Formula & Symmetry & Method & Electron effective mass [electron masses] \\
\hline
Na$_{5}$HCl$_{4}$ & I4/mmm, no. 139 & r2SCAN meta-GGA & 0.43 \\
C$_{10}$H$_{10}$Cl$_{4}$N$_{2}$Pt & C2/m, no. 12 & r2SCAN+D3(BJ) & 2.74 \\